## orthorhombic BaMo$_{2}$O$_{5}$(SeO$_{3}$)$_{2}$ [Cmc2$_{1}$]
r²SCAN results
rms displacement at 298 K (Ba, a): 0.097 Å
rms displacement at 298 K (Ba, b): 0.120 Å
rms displacement at 298 K (Ba, c): 0.109 Å
rms displacement at 298 K (Mo, a): 0.078 Å
rms displacement at 298 K (Mo, b): 0.102 Å
rms displacement at 298 K (Mo, c): 0.097 Å

## ilmenite-type TlSbO3 [R-3]
r²SCAN+rVV10 results
rms displacement at 298 K (Tl, c): 0.132 Å
rms displacement at 298 K (Tl, perpendicular to c): 0.128 Å
rms displacement at 298 K (Sb, c): 0.131 Å
rms displacement at 298 K (Sb, perpendicular to c): 0.068 Å
rms displacement at 298 K (O, c): 0.141 Å
rms displacement at 298 K (O, perpendicular to c): 0.094 Å

## monoclinic CdZnTeSe [Cc]
r²SCAN+rVV10 results
rms displacement at 298 K (Cd, a): 0.136 Å
rms displacement at 298 K (Cd, b): 0.139 Å
rms displacement at 298 K (Cd, c): 0.141 Å
rms displacement at 298 K (Zn, a): 0.129 Å
rms displacement at 298 K (Zn, b): 0.131 Å
rms displacement at 298 K (Zn, c): 0.126 Å

## monoclinic LiGaBr$_{4}$ [P2$_{1}$/c]
r²SCAN+rVV10 results
rms displacement at 298 K (Br, a): 0.156 Å
rms displacement at 298 K (Br, b): 0.174 Å
rms displacement at 298 K (Br, c): 0.166 Å

## monoclinic Y$_{2}$MgVO$_{6}$ [P2$_{1}$/c]
r²SCAN+U results
rms displacement at 298 K (V, a): 0.059 Å
rms displacement at 298 K (V, b): 0.058 Å
rms displacement at 298 K (V, c): 0.059 Å
rms displacement at 298 K (O, a): 0.074 Å
rms displacement at 298 K (O, b): 0.072 Å
rms displacement at 298 K (O, c): 0.074 Å

## triclinic BiAlBr$_{6}$ [P$\bar{1}$]
r²SCAN+rVV10 results
rms displacement at 298 K (Bi, a): 0.158 Å
rms displacement at 298 K (Bi, b): 0.156 Å
rms displacement at 298 K (Bi, c): 0.154 Å
rms displacement at 298 K (Al, a): 0.168 Å
rms displacement at 298 K (Al, b): 0.151 Å
rms displacement at 298 K (Al, c): 0.145 Å

## rhombohedral Cs$_{3}$Ho$_{2}$Br$_{9}$ [R$\bar{3}$c]
r²SCAN+rVV10 results
rms displacement at 298 K (Cs, c): 0.189 Å
rms displacement at 298 K (Cs, perpendicular to c): 0.179 Å
rms displacement at 298 K (Ho, c): 0.143 Å
rms displacement at 298 K (Ho, perpendicular to c): 0.130 Å
rms displacement at 298 K (Br, c): 0.174 Å
rms displacement at 298 K (Br, perpendicular to c): 0.167 Å

## monoclinic LiAg$_{3}$Ru$_{2}$O$_{6}$ [C2/m]
r²SCAN results
rms displacement at 298 K (Li, a): 0.109 Å
rms displacement at 298 K (Li, b): 0.108 Å
rms displacement at 298 K (Li, c): 0.141 Å
rms displacement at 298 K (Ag, a): 0.100 Å
rms displacement at 298 K (Ag, b): 0.100 Å
rms displacement at 298 K (Ag, c): 0.075 Å

## orthorhombic La$_{2}$AgGaS$_{5}$ [Cmc2$_{1}$]
r²SCAN results
rms displacement at 298 K (Ag, a): 0.147 Å
rms displacement at 298 K (Ag, b): 0.132 Å
rms displacement at 298 K (Ag, c): 0.182 Å
rms displacement at 298 K (La, a): 0.077 Å
rms displacement at 298 K (La, b): 0.112 Å
rms displacement at 298 K (La, c): 0.095 Å

## rhombohedral RbScS$_{2}$ [R$\bar{3}$m]
r²SCAN results
rms displacement at 298 K (Rb, c): 0.109 Å
rms displacement at 298 K (Rb, perpendicular to c): 0.124 Å
rms displacement at 298 K (Sc, c): 0.091 Å
rms displacement at 298 K (Sc, perpendicular to c): 0.087 Å
rms displacement at 298 K (S, c): 0.089 Å
rms displacement at 298 K (S, perpendicular to c): 0.089 Å

## PbVO3Cl [Pnma]
r²SCAN+rVV10 results
rms displacement at 298 K (O, a): 0.116 Å
rms displacement at 298 K (O, b): 0.103 Å
rms displacement at 298 K (O, c): 0.108 Å
rms displacement at 298 K (Cl, a): 0.108 Å
rms displacement at 298 K (Cl, b): 0.101 Å
rms displacement at 298 K (Cl, c): 0.127 Å

## orthorhombic Ba$_{2}$ZnP$_{2}$ [Ibam]
r²SCAN+rVV10 results
rms displacement at 298 K (Ba, a): 0.113 Å
rms displacement at 298 K (Ba, b): 0.106 Å
rms displacement at 298 K (Ba, c): 0.110 Å
rms displacement at 298 K (Zn, a): 0.105 Å
rms displacement at 298 K (Zn, b): 0.112 Å
rms displacement at 298 K (Zn, c): 0.102 Å